Task: estimate the DFT-r2SCAN result for an O atom (bonded to 2 In and 1 Ga; 3.26 Å from the defect) at interstitial H (charge +1; as a hydroxyl; nearest metals In at 2.6 Å, In at 2.6 Å, In at 2.8 Å, Ga at 3.3 Å and In at 3.3 Å) in InGaZnO4 in the amorphous phase (remark: such values missed their lab check; a learned potential made the glass).
Answer: ¹⁷O quadrupolar coupling constant C_Q 3.35 MHz and EFG asymmetry parameter η 0.69